DFT results

With HSE06, we obtain for KCuFe(PO4)2 [P21/c] a calculated minimum vertical gap between the valence and conduction bands of 3.85 eV.
Calculations on Lu2Se3 [Fddd] with HSE06 yield a calculated minimum vertical gap between the valence and conduction bands of 1.98 eV, a calculated fundamental gap including spin–orbit effects of 1.79 eV and a calculated minimum direct band gap with spin-orbit coupling of 1.81 eV.
With GW (G0W0@r2SCAN), we obtain for ordered HgGe0.5Si0.5P2 [I-4] a calculated minimum vertical gap between the valence and conduction bands of 1.38 eV, a quasi-particle pole strength at the valence band top of 0.77, a quasiparticle renormalization factor Z at the CBM of 0.78, a calculated fundamental gap including spin–orbit effects of 1.37 eV and a calculated minimum direct band gap with spin-orbit coupling of 1.37 eV.
Calculations on Ca4N2HBr [R-3m] with HSE06 yield a calculated minimum vertical gap between the valence and conduction bands of 3.25 eV and a calculated fundamental gap including spin–orbit effects of 3.25 eV.
Calculations on KGeIO6 [P312] with HSE06 yield a calculated minimum vertical gap between the valence and conduction bands of 4.76 eV, a calculated fundamental gap including spin–orbit effects of 4.65 eV and a calculated minimum direct band gap with spin-orbit coupling of 4.76 eV.
With HSE06, we obtain for CsMnInBr4 [P21/m] a calculated minimum vertical gap between the valence and conduction bands of 3.47 eV.
Calculations on NH4SbO2 [P21/c] with HSE06 yield a calculated minimum vertical gap between the valence and conduction bands of 4.27 eV, a calculated fundamental gap including spin–orbit effects of 3.88 eV and a calculated minimum direct band gap with spin-orbit coupling of 4.25 eV.
With HSE06, we obtain for In2GeF6 [Fm-3m] a calculated minimum vertical gap between the valence and conduction bands of 4.50 eV and a calculated fundamental gap including spin–orbit effects of 4.48 eV.
With HSE06, we obtain for Ag3Mg2P5O16 [P2/c] a calculated minimum vertical gap between the valence and conduction bands of 4.64 eV and a calculated fundamental gap including spin–orbit effects of 4.41 eV.
With r2SCAN+U, we obtain for KLi2UCl6 [C2/c] a calculated minimum vertical gap between the valence and conduction bands of 2.64 eV and a calculated fundamental gap including spin–orbit effects of 2.42 eV.
Calculations on Ca2Sb [I4/mmm] with HSE06 yield a calculated minimum vertical gap between the valence and conduction bands of 0.62 eV, a calculated fundamental gap including spin–orbit effects of 0.43 eV and a calculated minimum direct band gap with spin-orbit coupling of 0.62 eV.
With HSE06, we obtain for Tl(H2)(SH) [Pmc21] a calculated minimum vertical gap between the valence and conduction bands of 3.17 eV, a calculated fundamental gap including spin–orbit effects of 2.32 eV and a calculated minimum direct band gap with spin-orbit coupling of 2.73 eV.
With HSE06, we obtain for Li5NIBr [Imm2] a calculated minimum vertical gap between the valence and conduction bands of 3.55 eV, a calculated fundamental gap including spin–orbit effects of 3.38 eV and a calculated minimum direct band gap with spin-orbit coupling of 3.54 eV.
Calculations on Ga2SeS2 [Cc] with r2SCAN yield a calculated minimum vertical gap between the valence and conduction bands of 1.69 eV.
Calculations on BaGa2Te4 [Cccm] with HSE06 yield a calculated minimum vertical gap between the valence and conduction bands of 1.34 eV, a calculated fundamental gap including spin–orbit effects of 0.94 eV and a calculated minimum direct band gap with spin-orbit coupling of 1.26 eV.
With HSE06, we obtain for RbHoCdBr6 [P-31c] (remark: 4f levels left out) a calculated minimum vertical gap between the valence and conduction bands of 4.68 eV.
With HSE06, we obtain for Cs2BaPb2Se4 [C2/m] a calculated minimum vertical gap between the valence and conduction bands of 1.67 eV, a calculated fundamental gap including spin–orbit effects of 1.48 eV and a calculated minimum direct band gap with spin-orbit coupling of 1.51 eV.
Calculations on C24H46Cl2P2Pd [P-1] with HSE06 yield a calculated minimum vertical gap between the valence and conduction bands of 4.13 eV and a calculated fundamental gap including spin–orbit effects of 3.80 eV.
Calculations on CsNa2As [Pmmn] with HSE06 yield a calculated minimum vertical gap between the valence and conduction bands of 0.84 eV and a calculated fundamental gap including spin–orbit effects of 0.75 eV.
With HSE06, we obtain for ordered AuI0.75Cl0.25 [Cmm2] a calculated minimum vertical gap between the valence and conduction bands of 2.32 eV, a calculated fundamental gap including spin–orbit effects of 1.93 eV and a calculated minimum direct band gap with spin-orbit coupling of 2.19 eV.
Calculations on NaAg2PO4 [I-42m] with r2SCAN yield a calculated minimum vertical gap between the valence and conduction bands of 1.83 eV.
Calculations on K2PdBr4Cl2 [C2/m] with HSE06 yield a calculated minimum vertical gap between the valence and conduction bands of 1.58 eV and a calculated fundamental gap including spin–orbit effects of 1.40 eV.
With HSE06, we obtain for NaAgTcCl6 [P-31c] a calculated minimum vertical gap between the valence and conduction bands of 2.83 eV.
Calculations on C6H8FeN8O2S2 [C2/c] with HSE06 yield a calculated minimum vertical gap between the valence and conduction bands of 3.16 eV.